Crystal  Case  Method  Remark  Result
thermal ALD of TaSi<sub>2</sub> on Si-terminated TaSi<sub>2</sub>(10-12) using TaI<sub>5</sub> and then SiH<sub>2</sub>Cl<sub>2</sub>  doses: 10 Pa for 2 s then 100 Pa for 10 s, with 5 s purges  a mean-field microkinetic model on optB88-vdW//rev-vdW-DF2 (worse than guessing on published processes)  this model missed its lab check; growth from the precursor alone may be false; no growth of TaSi2; that may be false, as this functional puts deposition too far uphill; not yet steady  net Si growth per cycle (100 °C) 0.00 atoms/nm²; net Ta growth per cycle (100 °C) 0.00 atoms/nm²
thermal ALD of TiSi2 on Si-terminated C54-TiSi2(111) from Ti(CH3)2Cp2, then Si2Cl6, then H2  doses: 10 Pa for 2 s then 100 Pa for 10 s then 100 Pa for 10 s, with 5 s purges  a mean-field microkinetic model on RPBE//rev-vdW-DF2 (worse than guessing on published processes)  this model missed its lab check; the model has no sink for the precursor's carbon, so any that stays limits growth; saturation is unsure, as dense layers rebuild the surface; no growth of TiSi2; that may be false, as this functional puts deposition too far uphill  net Si growth per cycle (400 °C) 0.00 atoms/nm²; net Ti growth per cycle (400 °C) 0.00 atoms/nm²
thermal ALD of WSi2 on Si-terminated tetragonal WSi2(112) from WO2Cl2, then SiH3N(CH3)2  doses: 10 Pa for 2 s then 100 Pa for 10 s, with 5 s purges  a mean-field microkinetic model on r2SCAN+rVV10//rev-vdW-DF2 (worse than guessing on published processes)  this model missed its lab check; some by-products' volatility is assumed; saturation is unsure, as dense layers rebuild the surface; no growth of WSi2, with solid SiO2 favoured; that may be false, as this functional puts deposition too far uphill; not yet steady  net Si growth per cycle (200 °C) 0.020 atoms/nm²; net W growth per cycle (200 °C) 0.00 atoms/nm²; net Si growth per cycle (300 °C) 0.048 atoms/nm²; net W growth per cycle (300 °C) 0.024 atoms/nm²